With DFT (PBEsol), we obtain for tetragonal Sc2NbVSi2 (space group No. 115) (remark: doubtful) a largest spin moment on one atom of 0.091 μB.
With r2SCAN+SOC, we obtain for tetragonal HfTi5N6 (space group No. 123) an energy of formation of -1.92 eV/atom.
With hybrid DFT (HSE06), we obtain for cubic copper nitride (space group No. 221) a lattice constant a of 3.818 Å, a density of 6.106 g/cm³, a mean distance to the nearest neighbour of 1.909 Å and a mean distance from N to its 6 nearest neighbours of 1.909 Å. Experiment gives it a = 3.8 Å (cubic) and a density of 5.84 g/cm³ (298 K).
With DFT (PBEsol), we obtain for half-Heusler TiPtSn (space group No. 216) a bulk modulus of 152 GPa.